Computed values

With HSE06, we obtain for Ti16Ge8O47Te (P1) a volume of 19.4 Å³ per atom. With r2SCAN, we obtain for trigonal Hf3Ti4TlPbB12 (P3m1, #156) a volume of 11.2 Å³ per atom. Calculations on monoclinic CuSi2P3 (Cc, #9) with HSE06 yield a volume of 17.9 Å³ per atom. Calculations on monoclinic CdZnAlAsSe2 (P2, #3) with r2SCAN yield a volume of 24.7 Å³ per atom. Calculations on orthorhombic GeSe2 (Fdd2, #43) with r2SCAN+rVV10 yield a volume of 29.2 Å³ per atom. Calculations on Ta11W5Sn (P4/nmm) (no spin) with r2SCAN+rVV10 yield a volume of 17.6 Å³ per atom. Calculations on monoclinic Sr3Ge2Sb4 (Pc, #7) with r2SCANh yield a volume of 33.2 Å³ per atom. Calculations on trigonal Zr4Ti2In2C3Bi2 (P-3m1, #164) with r2SCAN yield a volume of 19.2 Å³ per atom. Calculations on trigonal RbSc3Hf2N6 (P-3m1, #164) with r2SCAN yield a volume of 12.9 Å³ per atom. Calculations on Hf2V3Si (P63/mmc) with r2SCAN yield a volume of 16.4 Å³ per atom. With r2SCAN+D4, we obtain for monoclinic Sb5Te (C2/m, #12) a volume of 32.0 Å³ per atom. Calculations on cubic perovskite SrTaO3 with r2SCAN yield a volume of 13.1 Å³ per atom.